Compound	System	Functional	CQ(¹¹B) [MHz]	EFG asymmetry (Vxx − Vyy)/Vzz	N↑ − N↓ in the atom's Voronoi cell [electrons]	Integrated s spin density inside the atomic PAW sphere [electrons]	Spin-up minus spin-down p occupation in the atom's PAW sphere [electrons]
c-boron nitride	Zn replacing B, charge +1, spin 1, about C3v symmetry, nucleus: B with 4 N at 1.52 to 1.57 Å, 1.52 Å from the atom with the most spin, mean of 3 alike	hybrid DFT (HSE06)	-0.24	0.20	-0.006	-0.003	-0.007